compound & case & functional & distance between the Al-Al neighbours that the load stretches most (at the highest stress) [Å] & radius of the largest void, to the nearest nucleus (at the highest stress) [Å] & largest lateral slip between neighbouring atoms (at the highest stress) [Å] \\
\hline
Bi replacing Al at the Σ5 [001](210) symmetrical tilt boundary of fcc Al & boundary decorated with one Bi atom per 0.18 nm², elongated along its normal at 0 K with the cross-section held fixed, bicrystal cell of 32 sites, smallest width 4.0 Å, interboundary distance 15 Å, strain computed from the undecorated bicrystal's length & DFT (r2SCAN) & 3.60 & 2.6 & 0.3 \\